According to a calculation of Eu²⁺'s light (r2SCAN+U ΔSCF and a learned potential's force constants), γ-Ca₂O₄Si [Pnma, No. 62] has a width of Eu²⁺'s emission band at 300 K of 327 meV.